Calculated properties

| Crystal | Space group | System | Functional | Result |
|---|---|---|---|---|
| ordered In0.5Ga0.5Sb | P1, no. 1 | As(Sb) defect (next to 2 Ga and 2 In), substitution level 1/18 | GGA-PBEsol | lattice parameter a 6.293 Å; lattice parameter b 7.697 Å; unit cell dimension c 8.897 Å; mean dopant–neighbour distance over the 4 closest atoms 2.584 Å; per-atom volume change ΔV/V_0 -1.189 % |
| ordered Hf0.2Ti0.8N | R-3m, no. 166 | - | GGA-PBEsol | ΔE_f -1.89 eV per atom |